| compound | space group | functional | formation energy from the elements [eV atom⁻¹] |
|---|---|---|---|
| Zn3Sn2O7 | Cmc21 | r2SCAN meta-GGA | -1.70 |
| BaRh2Sb2 | #15 | r2SCAN+rVV10 | -0.81 |